Calculated properties

Compound & Space group & Functional & Reflectance at 450 nm [%] & Reflectance at 550 nm [%] & Reflectance at 633 nm [%] & Reflectance at 650 nm [%] \\
\hline
Mg$_4$LaSr$_3$ & P4/mmm, #123 & r2SCAN & 54 & 56 & 54 & 55 \\
Nb$_8$HfB$_{12}$ & Immm, #71 & r2SCAN & 49 & 51 & 53 & 53 \\